Computed values

According to ωB97M-V//PBE0-D3(BJ), gaseous Mo(OMe)5 has a ground-state 2S+1 of 2.
According to optB88-vdW//r²SCAN+rVV10, the reaction [C2H5S]* + HfCp(NMe2)3 → NMe2* + [C2H5S]Hf(C5H5)(NMe2)2 (HfCp(NMe2)3 = (cyclopentadienyl)tris(dimethylamido)hafnium) at a full inhibitor layer of ethanethiol (bound by EtSH + OH* → C2H5S* + H2O; 3.3 per nm²) on a-HfO₂ (6.7 OH/nm²) (1.19 nm² cell) (remark: not checked against measurements; one patch of a glass that a learned potential made; the separated products may be too high) has an overall reaction energy, separated reactants to separated products of 0.02 eV.
According to HSE06 (partly with r²SCAN force constants) + T-matrix and Boltzmann transport, Bi on Mg's site in MgO [Fm-3m] (charge +1, no free-carrier scattering, 1e20 defects/cm³) (remark: the same calculation in r2SCAN missed its lab check on dopants that give free carriers) has a lattice thermal conductivity at room temperature with defect scattering from the mass difference only of 41.7 W/(m K).
At the r²SCAN-D4//ωB97X-D3(BJ) level, the electron-attachment-induced cleavage of vapor-phase MoOF₄ into neutral MoOF₃ and the atomic fluorine anion (remark: not checked against measurements) shows a thermodynamic energy threshold E_thr at 0 K of 1.47 eV.
At the transition-state theory on rev-vdW-DF2//r²SCAN+rVV10 level, the reaction Si-H* + SiH3Cl → Si-Cl* + SiH4 on Si(110), with one H on each top Si atom (1.25 nm² cell, gas at 10 Pa) (remark: this method missed its lab check on sticking probabilities) shows an activation energy of the reaction from the adsorbed state, from the local Arrhenius slope at 250 °C of 1.72 eV, a log k (base 10, k in s⁻¹) for the surface reaction from the adsorbed state at 250 °C of -5.2, a log10(k_rev/s⁻¹) at 250 °C of -6.6 and a log10 of the reaction probability at 250 °C of -18.9.
According to ωB97X-D3(BJ), the gas-phase ligand exchange Ti(CH3)Cl3 + SiH2Cl2 → TiCl4 + SiH2ClCH3 has a Ti–C interatomic distance for the bond that reacts in the first reactant of 2.01 Å, a Mayer bond order (MBO) of the reactive Ti–C bond in the first reactant of 1.20, a q(Ti) (Hirshfeld, reactant 1) of 0.45 e, a separation between the Si and Cl atoms of the second reactant's reacting bond of 2.04 Å, a BO_Mayer(Si–Cl) of the reacting bond in reactant 2 of 1.18 and a charge on the silicon centre in the second reactant by Hirshfeld partitioning of 0.35 e.
At the r²SCAN on HSE06 geometries level, C on O's site in alpha-Al2O3 [R-3c] (charge -1, spin 1/2, about C2 symmetry, nucleus: C with 4 Al at 1.88 to 1.97 Å, part of the defect and with the most spin) shows a Voronoi spin population of the atom of 0.739 electrons.
According to DFT (r2SCAN), antipolar o-ZrO₂ (Pbca) with 3.12% Sr cation substitution compensated by 1.56% vacancies on the O sublattice (clamped to the polar phase's (111) plane at +2% biaxial strain, in its own lowest orientation, one quasi-random Zr31SrO63 cell) (remark: not checked against measurements) has an energy relative to the polar orthorhombic Pca2_1 film of 1.0 meV per formula unit.
According to hybrid DFT (HSE06), tetragonal SrPd₂Ge₂ [I4/mmm] (r2SCAN structure) has a ⟨vF⟩ of 7.91 ×10⁵ m/s.
According to ωB97M-V/C-PCM//B3LYP-D4, the aqueous cleavage of the Si-N bond of Si(NH2)-NH at a corner of the cage Si4(NH)6, whose other corners bear H (a cluster model of silicon nitride) by H3PO4 (3 further explicit waters, etchant at 1 mol/L, direct path with no adduct) (remark: this method missed its lab check; ωB97M-V's Si-N barriers are far below those from measured etch rates) has a Gibbs free energy of activation ΔG‡ at 25 °C for the greatest climb from the reactants or any previously reached minimum of 19.7 kJ mol⁻¹ and a log₁₀(k_TST/s⁻¹) per bond (25 °C, [etchant] = 1 M) of 9.3.
At the r²SCAN on r²SCAN+rVV10 geometries level, the adsorbed product of the step MoCl4* → MoCl3* + Cl* (earlier: MoCl5 dissociates at its bond to Cl) on bare W(110) (coverage 0.88 per nm²) (remark: the product may have lower forms) shows a work function with the adsorbate present of 4.36 eV.
According to scalar-relativistic MP2, the Ne + Sn system (two neutral atoms in free space) (lowest electronic state found, relative to the separate atoms) (remark: not checked against measurements) has an interaction energy at a separation of 1.1 Å of 55.64 eV, an interaction energy at a separation of 1.2 Å of 34.87 eV, an interaction energy at a separation of 1.3 Å of 22.05 eV, an interaction energy at a separation of 1.4 Å of 14.13 eV, an interaction energy at a separation of 1.5 Å of 9.180 eV and an interaction energy at a separation of 1.6 Å of 6.055 eV.
At the PBEsol ΔSCF on r²SCAN+rVV10 geometries level, an F atom (bonded to W, and to In of the surface; one of 2 alike) of intact adsorbed WF6 on a-InGaZnO₄ (6.9 OH/nm²) (coverage 0.86 per nm²) (remark: its lab check passed, but had no case like this; one small patch, and a learned potential made the glass; the surface is metastable, as it has a lower form; a bond of the surface opens) shows a F 1s core-electron binding energy (CEBE) from the adsorbate-free substrate's vacuum level on a scale anchored to one measured line of 689.68 eV.
According to r²SCAN on HSE06 geometries, an iron dopant on a silicon site (Fe_Si) in β-Si₃N₄ (charge 0, spin 2, about Cs symmetry, nucleus: N with 2 Si at 1.73 to 1.74 Å and 1 Fe at 1.81 Å, 1.81 Å from the atom with the most spin) (remark: the ground state is unsure; in a test radical the isotropic part was over 25% off the all-electron value) has a ¹⁴N isotropic hyperfine coupling constant of 0.15 MHz and a ¹⁴N anisotropic hyperfine constant b (A∥ = a + 2b) of -1.86 MHz.
According to ωB97X-D3(BJ), gaseous pyrazole⁺ (doublet, cation of: pyrazole) has a zero-point vibrational energy of 1.912 eV.
According to ωB97M-V//ωB97X-D3(BJ), the dissociative attachment process e + GeH₂ → H + GeH⁻ in the gas phase (remark: not checked against measurements) has a thermodynamic energy threshold E_thr at 0 K of 1.84 eV.
At the DFT (PBEsol) level, orthorhombic TiOsSi [Ima2] (r2SCAN structure, axes c < a < b) shows a resistivity–mean free path product for transport along a, constant-λ approximation of 20.5 ×10⁻¹⁶ Ω m², a ρ₀λ product along b (constant mean free path approximation) of 57.5 ×10⁻¹⁶ Ω m², a ρλ along the c axis at constant λ of 55.8 ×10⁻¹⁶ Ω m² and a ρλ product (constant mean free path, from the direction-averaged conductivity) of 35.7 ×10⁻¹⁶ Ω m².
At the LAK on r²SCAN geometries level, a Zn atom (bonded to 4 O; 2.92 Å from the defect) at interstitial H (charge +1; as a hydroxyl; nearest metals Zn at 2.5 Å, In at 2.6 Å, Zn at 2.6 Å, Zn at 2.6 Å and Zn at 2.6 Å) in non-crystalline In-Zn oxide of metal composition In:Zn = 1:3 (remark: such values missed their lab check; a learned potential made the glass) shows a ⁶⁷Zn quadrupolar coupling constant C_Q of 18.3 MHz.
According to scalar-relativistic r²SCAN, the N + W system (two neutral atoms in free space) (lowest electronic state found, spin-unrestricted) has a net number of unpaired electrons at 1.1 Å of 3, a net number of unpaired electrons at 1.2 Å of 3, a net number of unpaired electrons at 1.3 Å of 3, a net number of unpaired electrons at 1.4 Å of 3 and a net number of unpaired electrons at 1.5 Å of 3.
According to r²SCAN+rVV10, AsH3 adsorbed on bare Pt(111) (coverage 0.94 per nm², intact) (remark: at best metastable, as a reacted form is lower in r2SCAN+rVV10) has a surface preparation energy (distortion to the adsorption geometry) of 0.07 eV, an adsorbate deformation energy of 0.16 eV, an interaction energy between the deformed adsorbate and the deformed surface of -1.82 eV, an Ec^nl contribution to E_ads of -0.28 eV, a ZPE change on adsorption of 0.08 eV and a harmonic wavenumber of the highest-frequency adsorbate mode of 2261 1/cm.
According to r²SCAN+rVV10 with HSE06 band edges, interstitial Fe in zinc-blende InSb [F-43m] (with the pure elements as reservoirs) (remark: an unsure finite-size correction; a lower state may be missing; not checked against measurements) has a formation energy ΔEf with the Fermi level at the center of the bandgap of 1.84 eV and a favoured charge state with the Fermi energy at the middle of the band gap of 1 e.
According to rev-vdW-DF2//r²SCAN+rVV10, the reaction Ru(EtCp)2 → C14H17Ru* + H* (by C-H scission, and then H2O leaves to the gas, taking the surface's OH with it; Ru(EtCp)2 = bis(ethylcyclopentadienyl)ruthenium) on wurtzite CoO(0001) with 5.7 bridging OH per nm² (a model of cobalt's native oxide) (1.40 nm² cell) (remark: r2SCAN+rVV10 missed its lab check on barriers; an approximate top, which may be no true saddle; other bonds change too; this method nearly closes the oxide's gap) has an activation barrier from the adsorbed state of 0.78 eV and an ETS relative to the separated reactants of -0.01 eV.
At the RPBE level, a 5-atom Ru cluster on bare TiC(100) (lowest form found, unreacted with the surface) (remark: the same calculation in r2SCAN+rVV10 missed its lab check; a cluster reacted with the surface in this method) shows an energy gain per atom on clustering of isolated adatoms (positive if clustering is favourable) of 0.93 eV, a reaction energy for cluster(N) → cluster(N−1) + isolated adatom, all adsorbed of 0.79 eV, an E_f/atom, referenced to the bulk metal of 1.29 eV and a per-atom atomisation energy of the adsorbed cluster into gas-phase atoms, leaving the clean slab of 4.69 eV.
According to hybrid DFT (HSE06), O adatom on freestanding monolayer 1T-SnSe₂ (remark: the same atoms are lower as another defect; one charge is never the lowest in HSE06 (negative U); such values missed their lab check) has a (+/2+) double donor level above the valence band of 0.25 eV, a (+/2+) double donor level below the conduction band of 1.28 eV and a (+2/+1) charge transition level relative to the vacuum level of -6.33 eV.
According to scalar-relativistic r²SCAN, the Zr + Tc system (two neutral atoms in free space) (lowest electronic state found, spin-unrestricted) has a net number of unpaired electrons at 1.5 Å of 1, a net number of unpaired electrons at 1.6 Å of 1 and a net number of unpaired electrons at 1.8 Å of 1.
According to PBE0-D3(BJ)/SMD//B3LYP-D4, the aqueous reaction CH3C(O)OOH + H16Si10 (SMILES [SiH2]1[SiH]2[SiH2][SiH]3[SiH2][SiH]1[SiH2][SiH]([SiH2]2)[SiH2]3) → CH3COOH + H16OSi10 (SMILES O[Si]12[SiH2][SiH]3[SiH2][SiH]([SiH2][SiH]([SiH2]3)[SiH2]1)[SiH2]2) (undissociated molecules at 1 mol/L in pure water, no explicit solvent) (remark: checked against only a few measurements) has a ΔG at 25 °C of -390.1 kJ mol⁻¹.
According to rev-vdW-DF2, CH₃N(C)CH₂CCH₂(ads) → CH₃N(C)CH₂CCH(ads) + H(ads) on the Ni(111) surface (remark: not checked against measurements) has an energy of reaction with all species adsorbed separately of -0.76 eV.
At the RPBE on r²SCAN geometries level, a cobalt dopant on a tantalum site (Co_Ta) in hexagonal TaN [P6̄m2] (remark: not checked against measurements) shows a heat of solution of cobalt (references: bulk Co and bulk Ta) of 3.16 eV.
At the PBEsol on HSE06 geometries level, interstitial H (charge +1; 1.9 Å into the amorphous Al2O3 from the interface; nearest its centre are H at 0.0 Å, O at 1.0 Å and O at 2.3 Å) in a stack of a-HfO₂ on a-Al₂O₃ (remark: atoms' shifts narrowly missed their lab check; one small model of the interface) shows an O 1s ΔBE due to the defect (initial state, single atom, r = 1.0 Å from the defect centre) of 2.16 eV, an O 1s ΔBE due to the defect (initial state, single atom, r = 2.3 Å from the defect centre) of 0.63 eV, an Al 2p ΔBE due to the defect (initial state, single atom, r = 2.3 Å from the defect centre) of 0.70 eV, a change in O 1s binding energy on introducing the defect (initial-state model, 2-atom average at 2.5 Å from the defect centre) of 0.27 eV, an Al 2p ΔBE due to the defect (initial state, single atom, r = 2.5 Å from the defect centre) of 0.44 eV and an Al 2p ΔBE due to the defect (initial state, single atom, r = 2.6 Å from the defect centre) of 0.51 eV.
According to ωB97M-V//ωB97X-D3(BJ), the gas-phase dissociation ZrCpMe3⁻ → ZrMe3⁻ + Cp (remark: not checked against measurements) has a ΔE_diss(0 K) of 4.14 eV.
According to rev-vdW-DF2, one Zn-for-Si substitution 1.9 Å deep in PtSi(011) with Si termination (axes b < a < c) has a Zn z-coordinate relative to the top atoms of the clean slab (positive towards vacuum) of -1.99 Å, a deviation of the zinc atom from the regular lattice position of 0.14 Å, a nearest-neighbor Zn–Pt distance of 2.54 Å, a nearest-neighbor Zn–Si distance of 2.68 Å, a Bader charge on Zn of 0.47 e and a largest shift in a host atom's position of 0.22 Å.
According to r²SCAN+rVV10, Hf(NEtMe)4 adsorbed on fluorinated monoclinic ZrO2(-111), with 18.0 F per nm² (coverage 0.75 per nm², intact) (remark: partly dissociated, with a bond stretched by over 18%; the surface is metastable, as it has a lower form; a bond of the surface opens) has a surface preparation energy (distortion to the adsorption geometry) of 2.43 eV, an adsorbate deformation energy of 2.10 eV, an interaction energy between the deformed adsorbate and the deformed surface of -6.10 eV and an Ec^nl contribution to E_ads of -0.80 eV.